First-principles data

According to DFT-PBE, β-Ge₃N₄ in P6₃/m has a formation energy of 0.0 eV/atom. Experiment gives Ge3N4 (phase not stated) a formation enthalpy of -15.1 kcal/mol (298 K).
At the DFT-PBE level, ordered Sn₀.₁₂₅Si₀.₈₇₅C in P3m1 shows a volume of 11 Å³/atom.